DFT results

1. rhombohedral CsGeCl$_{3}$ (space group R3m), (11$\bar{2}$0) surface plane, 11.6 Å thick: r²SCAN mean distance to the nearest neighbour 2.597 Å, distance between the film's outermost nuclei 10.65 Å, shortest distance between two atoms 2.325 Å
2. MgCdSn2O6 (space group R3), Cu substituting for Mg, 1 in 4: GGA-PBEsol (remark: doubtful: it includes the strain energy of another functional's geometry) substitution energy 5.6 eV